1. dissociation of adsorbed CH3NCH2 into adsorbed CH2NCH2 and H on Mo/Si-terminated tetragonal MoSi2(110): RPBE//rev-vdW-DF2 activation energy (Ea) relative to the adsorbed reactant state 1.04 eV, transition-state energy relative to the gas-phase reactant 0.02 eV
2. CH3NH* → CH2NH* + H* on Mo(111): optB88-vdW//rev-vdW-DF2 (remark: the same calculation in rev-vdW-DF2 missed its lab check) activation energy (Ea) relative to the adsorbed reactant state 0.74 eV